We ran HSE06 on r²SCAN geometries on an O atom (bonded to 3 Ga at 1.83 to 2.11 Å) in amorphous gallium zinc oxide with an atomic Ga:Zn ratio of 1:1 (defect-free quenched configuration #7) (remark: such values missed their lab check; a learned potential made the glass) and found that its ¹⁷O quadrupole coupling C_Q (eQV_zz/h) is 5.35 MHz.